When a two-dimensional crystal of CdCl₂ is calculated with GGA-PBEsol, the calculated smallest direct gap is 3.991 eV.

We ran HSE06+D3 on C₇H₄Br₂O [P2₁/m] (biaxially strained by -1.5% in the (010) plane) and found that its calculated smallest direct gap is 3.064 eV, its energy relative to the unstrained cell is 0.802 meV/atom and its mean in-plane stress, positive in tension is -0.495 GPa.

When InGa₃Al₂N₆ [C222] is calculated with GGA-PBEsol, the calculated smallest direct gap is 1.763 eV.

When ordered In₀.₄Al₀.₆N [C2/m] (biaxially strained by +2% in the (001) plane) is calculated with GLLB-SC, the calculated smallest direct gap is 3.595 eV.